## AlSi31(211) (#217)
r²SCAN results
surface energy: 1.55 J/m2

## M'-yttrium orthotantalate
r²SCAN results
net moment: 0.00 μB/atom

## ScIn3 (I4/mmm), (101) surface
r²SCAN+rVV10 results
work function: 4.29 eV

## Sc3AlO (Pm-3m), (211) surface
r²SCAN+rVV10 results
surface energy: 1.73 J/m2